Computed values

According to DFT-LDA, tetragonal Li5GaN2Te (No. 123) has a ΔHf of -0.62 eV atom⁻¹. According to GFN1-xTB (tight binding), orthorhombic SnSi11 (No. 21) has a N(E) within ~0.4 eV of EF of 0.506 states/eV per atom. At the PBE+U level, tetragonal Hg2NiF6 (No. 136) shows a cell length a of 5.132 Å and a lattice constant c of 10.49 Å. According to DFT (PBEsol), cubic PdFe (No. 221) (with the lattice vectors of CoFe) has a largest local magnetic moment (spin contribution) of 2.689 μB. Experimentally, unstrained PdFe (P4/mmm) has an ordered moment of 2.9 μB (for Fe, neutron diffraction). According to CHGNet 0.3.0 (machine-learned potential), trigonal MnZnOTe (No. 156) ((0001) plane strained biaxially by -1%) (remark: doubtful: it relaxed to a cell whose proportions differ from the given one's by over 8%) has a mean atomic volume of 20.4 Å³ per atom. At the DFT (PBEsol) level, cubic V6CoNi (No. 200) (+2% strain applied along the [001] axis) shows a mean atomic volume of 12.3 Å³ per atom. At the MACE-MPA-0 (machine-learned potential) level, B31 NiSi ((001) plane strained biaxially by +2.4%) shows an energy difference ΔE with respect to the unstrained lattice of 10.07 meV atom⁻¹ and a half-trace of the in-plane stress tensor (compression negative) of 5.316 GPa. At the PBE+D3(BJ) level, trigonal W3ReS4Se4 (No. 156) ((0001) plane strained biaxially by -1%) shows a N(E) within ~0.4 eV of EF of 0.216 states/eV per atom, an energy difference ΔE with respect to the unstrained lattice of 2.657 meV atom⁻¹ and a half-trace of the in-plane stress tensor (compression negative) of -2.290 GPa.